{"compound": "super-Cmcm InSb", "method": "DFT (PBEsol)", "longest center-to-vertex distance in the Sb coordination polyhedron [angstrom]": 3.641}
{"compound": "SbNbO4", "space_group": "Pna21", "method": "DFT (r2SCAN)", "longest center-to-vertex distance in the Sb coordination polyhedron [angstrom]": 2.532}
{"compound": "AgSb2Au", "space_group": "Cmmm", "system": "at 3 GPa", "method": "DFT (LDA)", "longest center-to-vertex distance in the Sb coordination polyhedron [angstrom]": 3.161, "relative change in volume ΔV/V_0 [%]": -3.304}
{"compound": "BiSb3Te6", "space_group": "Cm", "system": "-1% biaxial strain in the (001) plane", "method": "PBE+D3(BJ)", "longest center-to-vertex distance in the Sb coordination polyhedron [angstrom]": 3.274, "strain perpendicular to the (001) plane [%]": 1.391}
{"compound": "GaIn2AsSb2", "space_group": "Imm2, No. 44", "system": "+2.25% uniaxial strain parallel to [010]", "method": "DFT (PBE)", "longest center-to-vertex distance in the Sb coordination polyhedron [angstrom]": 2.895, "average transverse strain [%]": -0.566}
{"compound": "Au3In5Sn3Sb", "space_group": "Amm2", "system": "-0.75% biaxial strain in the (001) plane", "method": "DFT (PBEsol)", "longest center-to-vertex distance in the Sb coordination polyhedron [angstrom]": 3.133, "strain perpendicular to the (001) plane [%]": 1.042}
{"compound": "AlGaPSb", "space_group": "Pmm2, No. 25", "system": "-1% isotropic strain within the (010) plane", "method": "DFT (PBEsol)", "longest center-to-vertex distance in the Sb coordination polyhedron [angstrom]": 2.596, "strain perpendicular to the (010) plane [%]": 0.618}
{"compound": "BiY2SbO7", "space_group": "Imma, No. 74", "method": "DFT (PBE)", "longest center-to-vertex distance in the Sb coordination polyhedron [angstrom]": 2.001}
{"compound": "FeCa2SbO6", "space_group": "P21/m, No. 11", "system": "+4.5% isotropic strain within the (100) plane", "method": "DFT (PBE)", "remark": "not the ground state", "longest center-to-vertex distance in the Sb coordination polyhedron [angstrom]": 2.107, "strain perpendicular to the (100) plane [%]": -3.599}
{"compound": "Ni8As6BiSb", "space_group": "Fmm2", "system": "+1.5% uniaxial strain along [001]", "method": "DFT (PBE)", "longest center-to-vertex distance in the Sb coordination polyhedron [angstrom]": 2.573, "average transverse strain [%]": -0.534}
{"compound": "Bi2Sb4SeTe8", "space_group": "Cm, No. 8", "system": "+3% isotropic strain within the (100) plane", "method": "r2SCAN+D3(BJ)", "longest center-to-vertex distance in the Sb coordination polyhedron [angstrom]": 3.250, "strain perpendicular to the (100) plane [%]": -2.921}
{"compound": "Al5PAs2Sb2", "space_group": "Cm, No. 8", "system": "+1.2% uniaxial strain parallel to [001]", "method": "DFT (PBE)", "longest center-to-vertex distance in the Sb coordination polyhedron [angstrom]": 2.697, "average transverse strain [%]": -0.235}